First-principles data

* CrAl₇ in Fm3̄m, neutral point defect Heᵢ, 32 atoms per supercell: rev-vdW-DF2 N(E) within ~0.4 eV of E_F 0.490 states/eV per atom, spin polarization around the Fermi energy 0.65 %, total spin moment m_s of the cell 6.5 μ_B, highest spin magnetic moment among all atomic sites 2.489 μ_B
* TbNi2Si2 in I4/mmm: DFT-PBEsol N(E) within ~0.4 eV of E_F 1.766 states/eV per atom, spin polarization around the Fermi energy -64.98 %, highest spin magnetic moment among all atomic sites 5.974 μ_B
* Cu₃AsS₄ in P4̄3m, point defect Mg_As, on 1 of 4 sublattice sites: hybrid DFT (HSE06) N(E) within ~0.4 eV of E_F 0.333 states/eV per atom
* W in Pm-3n, Zn substituting for W (12-fold site), 1 in 32: DFT-PBEsol N(E) within ~0.4 eV of E_F 0.454 states/eV per atom
* RuO2 in P42/mnm, Rh substituting for Ru, 1 in 8: DFT (r2SCAN) N(E) within ~0.4 eV of E_F 0.541 states/eV per atom
* Fe₃Co₅ in P4mm: vdW-DF2 N(E) within ~0.4 eV of E_F 1.079 states/eV per atom, spin polarization around the Fermi energy -62.86 %, highest spin magnetic moment among all atomic sites 2.632 μ_B
* Sr₃Rh₂Cu in R3̄c, neutral point defect Cuᵢ, 24 atoms per supercell: r2SCAN+SOC N(E) within ~0.4 eV of E_F 0.553 states/eV per atom
* Ba3Sc2ZrO9 in P-3m1: DFT (r2SCAN) N(E) within ~0.4 eV of E_F 0.802 states/eV per atom
* TaWSe2Te2 in P3m1, neutral Ta vacancy (next to 3 Se and 3 Te), 36-atom cell: HISS N(E) within ~0.4 eV of E_F 0.260 states/eV per atom
* In₃N₂As in P3m1, point defect S_N (site 1 of 2), on 1 of 8 sublattice sites: AM05 N(E) within ~0.4 eV of E_F 0.159 states/eV per atom
* CrB-type scandium monosilicide, point defect Bi_Sc, 7.14% Bi doping: r2SCAN+SOC N(E) within ~0.4 eV of E_F 0.485 states/eV per atom
* Ti₄IrCo in P4/mmm: DFT-PBEsol N(E) within ~0.4 eV of E_F 0.780 states/eV per atom, spin polarization around the Fermi energy -0.11 %